DFT results

hydroxylated monoclinic ZrO2(-111), with 4.5 bridging OH per nm², surface O atom (bonded to Zr, and to Hf of the adsorbate; 0.4 Å above the adsorbate-free surface's top heavy atom) beside the adsorbed product of the step O-H* + O-Hf(C5H5)(NMe2)2* → (O)2Hf(C5H5)(NMe2)* + HNMe2 (earlier: HfCp(NMe2)3 binds at O-H and loses NMe2 as HNMe2), coverage 0.75 per nm² / r2SCAN+rVV10 (remark: the product may have lower forms) / bond length O-Zr: 2.03 Å / bond length O-Hf (to the adsorbate): 1.90 Å
hexagonal lanthanum oxide (P3̄m1, No. 164), Zr(La)–Oᵢ complex, charge -1, C3 but nearly C3v symmetry / PBEsol at r2SCAN's lattice / bond length O-Zr (at the defect): 1.935 Å